tantala in C2/c, no. 15; HSE06; formation energy per atom: -2.95 eV per atom [experimental value: Ta2O5 (β): formation enthalpy -489 kcal/mol (powder, 298.15 K, combustion bomb calorimetry)]
MgTaRu$_2$ in Fm$\bar{3}$m, no. 225; r2SCAN+rVV10; formation energy per atom: -0.38 eV per atom
Tb$_3$ThC$_2$ in R$\bar{3}$m, no. 166; vdW-DF-cx; formation energy per atom: -0.30 eV per atom
AlGePN$_4$ in I2$_1$2$_1$2$_1$, no. 24; r2SCAN; formation energy per atom: -0.70 eV per atom
Ga$_2$Ti$_8$GeO$_{21}$ in Imm2, no. 44; B3LYP; formation energy per atom: -2.94 eV per atom
MgHf$_2$Ir$_4$Cd in I4$_1$/amd, no. 141; PBEsol; formation energy per atom: -0.64 eV per atom
V$_2$BrClF$_4$ in P2$_1$/m, no. 11; r2SCAN+U+rVV10; formation energy per atom: -2.52 eV per atom
CuCr5S8 in F-43m; r2SCAN; formation energy per atom: -0.95 eV per atom